## Pd6Cu2Ge (C2/m, No. 12)
r²SCAN results
electrons per atom (filled shells, Pd 4d): 9.4
band centre from the Fermi level (filled shells, Pd 4d): -2.85 eV
electrons per atom (filled shells, Cu 3d): 9.8
band centre from the Fermi level (filled shells, Cu 3d): -2.25 eV
electrons per atom (filled shells, Ge 4s): 1.4
band centre from the Fermi level (filled shells, Ge 4s): -9.48 eV

## CoNiGa2 (Cmcm, No. 63)
r²SCAN results
electrons per atom (filled shells, Co 3d): 8.0
band centre from the Fermi level (filled shells, Co 3d): -2.16 eV
electrons per atom (filled shells, Ni 3d): 8.9
band centre from the Fermi level (filled shells, Ni 3d): -2.44 eV
electrons per atom (filled shells, Ga 4s): 1.1
band centre from the Fermi level (filled shells, Ga 4s): -7.95 eV

## Fr2GdF6 (P-62m, No. 189)
r²SCAN results
electrons per atom (filled shells, Gd 5d): 0.9
band centre from the Fermi level (filled shells, Gd 5d): -2.03 eV
electrons per atom (filled shells, Gd 4f): 7.0
band centre from the Fermi level (filled shells, Gd 4f): -0.67 eV
electrons per atom (filled shells, F 2p): 5.6
band centre from the Fermi level (filled shells, F 2p): -1.24 eV

## CuIr2O6 (P321, No. 150)
r²SCAN+U results
electrons per atom (filled shells, Cu 3d): 9.1
band centre from the Fermi level (filled shells, Cu 3d): -4.67 eV
electrons per atom (filled shells, Ir 5d): 6.5
band centre from the Fermi level (filled shells, Ir 5d): -4.16 eV
electrons per atom (filled shells, O 2p): 4.9
band centre from the Fermi level (filled shells, O 2p): -4.70 eV

## C17H17N3O2 (P-1, No. 2)
r²SCAN+rVV10 results
electrons per atom (filled shells, C 2p): 2.8
band centre from the valence band top (filled shells, C 2p): -5.62 eV
electrons per atom (filled shells, H 1s): 0.7
band centre from the valence band top (filled shells, H 1s): -6.39 eV
electrons per atom (filled shells, O 2p): 4.3
band centre from the valence band top (filled shells, O 2p): -4.67 eV

## Zr2AlGe (P2_1/m, No. 11)
r²SCAN results
electrons per atom (filled shells, Ge 4p): 3.0
band centre from the Fermi level (filled shells, Ge 4p): -3.20 eV

## Ca6Ag5 (Immm, No. 71)
r²SCAN results
electrons per atom (filled shells, Ag 4d): 9.9
band centre from the Fermi level (filled shells, Ag 4d): -5.09 eV

## La4Bi2O (I4/mmm, No. 139)
r²SCAN+rVV10 results
electrons per atom (filled shells, La 5d): 2.1
band centre from the Fermi level (filled shells, La 5d): -1.96 eV
electrons per atom (filled shells, La 4f): 0.2
band centre from the Fermi level (filled shells, La 4f): -2.34 eV
electrons per atom (filled shells, Bi 6s): 1.6
band centre from the Fermi level (filled shells, Bi 6s): -10.97 eV

## Cu4InGa (C2/m, No. 12)
r²SCAN results
electrons per atom (filled shells, Cu 3d): 9.7
band centre from the Fermi level (filled shells, Cu 3d): -3.25 eV
electrons per atom (filled shells, In 5s): 1.2
band centre from the Fermi level (filled shells, In 5s): -6.09 eV
electrons per atom (filled shells, In 5p): 2.5
band centre from the Fermi level (filled shells, In 5p): -3.68 eV

## CuAl5Po8 (C2, No. 5)
r²SCAN+rVV10 results
electrons per atom (filled shells, Cu 3d): 9.8
band centre from the valence band top (filled shells, Cu 3d): -1.82 eV
electrons per atom (filled shells, Al 3p): 1.8
band centre from the valence band top (filled shells, Al 3p): -4.57 eV
electrons per atom (filled shells, Po 6p): 4.3
band centre from the valence band top (filled shells, Po 6p): -2.84 eV

## C9H10HoNO9 (P-1)
r²SCAN+rVV10 results
electrons per atom (filled shells, C 2p): 2.4
band centre from the valence band top (filled shells, C 2p): -5.45 eV
electrons per atom (filled shells, O 2p): 4.7
band centre from the valence band top (filled shells, O 2p): -3.91 eV

## Ca2ScNpN4 (P2/m, No. 10)
r²SCAN results
electrons per atom (filled shells, Sc 3d): 1.3
band centre from the valence band top (filled shells, Sc 3d): -3.09 eV
electrons per atom (filled shells, Np 6d): 1.9
band centre from the valence band top (filled shells, Np 6d): -3.73 eV
electrons per atom (filled shells, Np 5f): 3.8
band centre from the valence band top (filled shells, Np 5f): -1.67 eV

## Dy4Ir7Ge6 (Im-3m, No. 229)
r²SCAN results
electrons per atom (filled shells, Dy 5d): 2.2
band centre from the Fermi level (filled shells, Dy 5d): -3.54 eV
electrons per atom (filled shells, Ir 5d): 8.0
band centre from the Fermi level (filled shells, Ir 5d): -3.00 eV
electrons per atom (filled shells, Ge 4s): 1.3
band centre from the Fermi level (filled shells, Ge 4s): -9.45 eV

## Ba2Zn3Ge (Fmmm, No. 69)
r²SCAN results
electrons per atom (filled shells, Ge 4p): 4.3
band centre from the Fermi level (filled shells, Ge 4p): -1.85 eV

## Ba2ZnPtO6 (Fm-3m)
r²SCAN results
electrons per atom (filled shells, Ba 5p): 5.9
band centre from the Fermi level (filled shells, Ba 5p): -10.70 eV
electrons per atom (filled shells, Zn 3d): 9.9
band centre from the Fermi level (filled shells, Zn 3d): -5.28 eV
electrons per atom (filled shells, Pt 5d): 7.2
band centre from the Fermi level (filled shells, Pt 5d): -5.22 eV

## CaCuGaGe2 (I-4m2, No. 119)
r²SCAN results
electrons per atom (filled shells, Cu 3d): 9.8
band centre from the Fermi level (filled shells, Cu 3d): -3.57 eV
electrons per atom (filled shells, Ga 4s): 1.1
band centre from the Fermi level (filled shells, Ga 4s): -7.52 eV
electrons per atom (filled shells, Ga 4p): 2.3
band centre from the Fermi level (filled shells, Ga 4p): -5.06 eV

## Pd12GeBi3 (P4/mmm)
r²SCAN results
electrons per atom (filled shells, Pd 4d): 9.3
band centre from the Fermi level (filled shells, Pd 4d): -3.01 eV
electrons per atom (filled shells, Ge 4s): 1.5
band centre from the Fermi level (filled shells, Ge 4s): -8.98 eV
electrons per atom (filled shells, Ge 4p): 2.5
band centre from the Fermi level (filled shells, Ge 4p): -4.70 eV

## CrUOSe2 (C2/m, No. 12)
r²SCAN results
electrons per atom (filled shells, O 2p): 4.7
band centre from the Fermi level (filled shells, O 2p): -5.56 eV
electrons per atom (filled shells, Se 4p): 4.5
band centre from the Fermi level (filled shells, Se 4p): -3.80 eV

## Sr3Sb2O (Pbam, No. 55)
r²SCAN+rVV10 results
electrons per atom (filled shells, Sb 5s): 1.7
band centre from the valence band top (filled shells, Sb 5s): -9.05 eV
electrons per atom (filled shells, Sb 5p): 4.4
band centre from the valence band top (filled shells, Sb 5p): -2.14 eV
electrons per atom (filled shells, O 2p): 5.4
band centre from the valence band top (filled shells, O 2p): -2.81 eV

## LaAuSb2 (I4/mmm)
r²SCAN+rVV10 results
electrons per atom (filled shells, La 5d): 2.2
band centre from the Fermi level (filled shells, La 5d): -2.73 eV
electrons per atom (filled shells, La 4f): 0.2
band centre from the Fermi level (filled shells, La 4f): -1.45 eV
electrons per atom (filled shells, Au 5d): 9.7
band centre from the Fermi level (filled shells, Au 5d): -4.66 eV

## Ba3Pt2Bi4 (C2/m)
r²SCAN+rVV10 results
electrons per atom (filled shells, Bi 6p): 3.9
band centre from the Fermi level (filled shells, Bi 6p): -2.64 eV

## Y2Ni2Ag (Cmmm, No. 65)
r²SCAN results
electrons per atom (filled shells, Y 4d): 2.2
band centre from the Fermi level (filled shells, Y 4d): -2.21 eV
electrons per atom (filled shells, Ni 3d): 8.9
band centre from the Fermi level (filled shells, Ni 3d): -1.88 eV
electrons per atom (filled shells, Ag 4d): 9.8
band centre from the Fermi level (filled shells, Ag 4d): -5.08 eV

## Na2UHfN4 (P2/m, No. 10)
r²SCAN results
electrons per atom (filled shells, U 6d): 2.0
band centre from the valence band top (filled shells, U 6d): -3.29 eV
electrons per atom (filled shells, U 5f): 2.6
band centre from the valence band top (filled shells, U 5f): -1.73 eV
electrons per atom (filled shells, Hf 5d): 2.0
band centre from the valence band top (filled shells, Hf 5d): -2.90 eV

## MgNiIr2B (P4/mmm, No. 123)
r²SCAN results
electrons per atom (filled shells, Ni 3d): 8.8
band centre from the Fermi level (filled shells, Ni 3d): -2.10 eV
electrons per atom (filled shells, Ir 5d): 8.1
band centre from the Fermi level (filled shells, Ir 5d): -2.91 eV
electrons per atom (filled shells, B 2p): 2.8
band centre from the Fermi level (filled shells, B 2p): -5.19 eV